DFT results

amorphous SiO2 with 4.1 OH per nm², band of the bend of OH bonded to Si (mixed with the Si-O stretch of OH bonded to Si; motion of the slab's own bonds; the 3rd highest in wavenumber of 3 such; 3 modes per cell), 1.5 nm² cell | rev-vdW-DF2 (remark: such values missed their lab check in r2SCAN+rVV10; one small patch, and a learned potential made the glass; less sure, as it couples to atoms that were held) | intensity-weighted band centre (harmonic): 837 1/cm